{"compound": "anti-K2NiF4-type Bi₂Ba₄O", "system": "gap: HSE06, wavelength: 589, thickness: 500", "method": "r2SCAN with spin-orbit coupling, by independent particles and with the shift to HSE06's gap", "spread of the absorption onset energy E_onset between polarisations (with SOC) [eV]": 0.60, "α at 589 nm with spin–orbit interaction [per μm]": 25.82, "maximum theoretical photovoltaic efficiency of a 500 nm thick absorber layer including spin-orbit coupling [%]": 15.3, "ion-clamped dielectric constant (independent-particle approximation, SOC included)": 9.78}